Calculated properties

crystal & space group & functional & remark & result \\
\hline
L12 Ni$_3$Pd & - & PBEsol & - & ρ$_{calc}$ 10.17 g/cm3; mean distance to the closest neighbouring atom 2.536 Å; a 3.586 Å; avg. NN distance at the Ni site (12 neighbors) 2.536 Å \\
GaSbSeTe$_2$ & Imm2, no. 44 & MACE-MPA-0 (machine-learned potential) & without LO-TO splitting & highest phonon wavenumber at q = 0 (without LO–TO splitting) 138 1/cm \\